First-principles data

According to GGA-PBEsol, GdYbAl$_{2}$O$_{6}$ (space group P$\bar{3}$m1, trigonal) (at 5 GPa) has a cell parameter a of 3.402 Å, a lattice constant c of 11.31 Å, a crystallographic density D$_{x}$ of 7.033 g/cm^3, an average nearest-neighbour interatomic distance of 1.914 Å, a shortest center-to-vertex distance in the Al coordination polyhedron of 1.792 Å and a longest center-to-vertex distance in the Al coordination polyhedron of 1.964 Å. According to AM05, ThNi2Ge2 (space group I4/mmm) (+0.75% biaxial strain in the (001) plane) has an average DOS within approximately ±0.2 eV of the Fermi level of 0.538 states/eV per atom, a strain energy of 1.366 meV atom⁻¹ and a mean biaxial stress (tension positive) of 1.720 GPa. According to PET-MAD-S 1.6 (machine-learned potential), Hg$_{2}$PbP$_{2}$ (space group P$\bar{4}$m2, tetragonal) has a ΔE$_{f}$ of 0.31 eV/atom. At the PET-OMat-S (machine-learned potential) level, CdMg2CoO4 (space group Pm) shows a mean atomic volume of 13.4 Å³/atom. According to GGA-PBEsol, Ni$_{4}$TiSiO$_{8}$ (space group F$\bar{4}$3m, cubic) has an electron effective mass m* of 1.74 m_e. At the optB88-vdW level, SiO2 (space group Pna21) (+1.6% uniaxial strain along [001], other dimensions held) shows a computed E$_{gap}$ of 5.90 eV. In experiments on unstrained SiO2 (phase not stated), the band gap is 8.95 eV. At the GGA-PBE level, NdCr2BAs (space group Cmcm) shows a cell parameter a of 3.945 Å, a lattice parameter b of 10.69 Å and a lattice constant c of 7.414 Å. At the PBE+D3(BJ) level, ordered Ga$_{0.5}$Al$_{0.5}$As$_{0.5}$Sb$_{0.5}$ (space group P3m1, trigonal) shows a mean atomic volume of 25.8 Å³/atom. According to GW (G0W0 from PBE), tetragonal ZrO$_{2}$ (ε_[001] = +1.5%, uniaxial) has a computed E$_{gap}$ of 5.62 eV. As measured, unstrained ZrO2 (tetragonal, P42/nmc) has a band gap of 5.8 eV. According to r²SCAN, ordered Mg$_{0.2}$Zn$_{0.8}$O (space group R3m, rhombohedral) has a directionally averaged hole effective mass (harmonic mean) of 0.685 m_e. At the r²SCAN level, Sr$_{3}$AsBi (space group Pm$\bar{3}$m, cubic) (at 1.5 GPa) shows a computed E$_{gap}$ of 0.30 eV. At the GGA-PBE level, La$_{2}$ScNb (space group Pmm2, orthorhombic) shows a mean atomic volume of 28.4 Å³/atom.